Simulation summary

With r2SCAN+rVV10, we obtain for a top Ga atom (originally bonded to 5 F) carrying 1 tfac (the surface has 1 F fewer; tfac = trifluoroacetylacetonate) on GaF3(01-12) (5-fold-coordinated site) (2.01 nm^2 surface supercell) a Bader partial charge on the gallium atom of 2.23 e, a total net charge on the ligands (Bader) of -0.61 e, an outward displacement Δz of the gallium atom of 0.19 Å, a shortest bond length between the Ga atom and the surface of 1.87 Å and a remaining surface coordination of the Ga atom, ligands excluded of 5.